Simulation summary

crystal  space group  functional  remark  result
tetragonal Zn<sub>3</sub>P<sub>2</sub>S<sub>8</sub>  P-4n2  r2SCAN  signs depend on the cell's orientation  bare electronic contribution to r<sub>13</sub> -2.45 pm/V; bare electronic contribution to r<sub>51</sub> -2.37 pm/V
tetragonal Li<sub>2</sub>VF<sub>6</sub>  P4<sub>2</sub>/mnm  r2SCAN+U  -  F<sub>vib</sub> including zero-point energy at 50 K 59 meV atom⁻¹; F<sub>vib</sub> including zero-point energy at 100 K 58 meV atom⁻¹; F<sub>vib</sub> including zero-point energy at 200 K 49 meV atom⁻¹; F<sub>vib</sub> including zero-point energy at 298 K 32 meV atom⁻¹; F<sub>vib</sub> including zero-point energy at 600 K -59 meV atom⁻¹; F<sub>vib</sub> including zero-point energy at 1000 K -235 meV atom⁻¹